Ca2NiIr (R3m) by r2SCAN+rVV10 -> magnitude of the Ir quadrupole coupling constant 177 MHz, highest NQR transition frequency for Ir 88.6 MHz
Pd2IrTe2 (Ibam) by r2SCAN -> magnitude of the Ir quadrupole coupling constant 124 MHz, highest NQR transition frequency for Ir 69.4 MHz
La2HgGe2 (P4/mbm) by r2SCAN -> magnitude of the Hg quadrupole coupling constant 57.3 MHz, highest NQR transition frequency for Hg 28.7 MHz, ηQ(Ge) 0.03
SrIrAl2 (Cmcm) by r2SCAN -> magnitude of the Ir quadrupole coupling constant 403 MHz, highest NQR transition frequency for Ir 202 MHz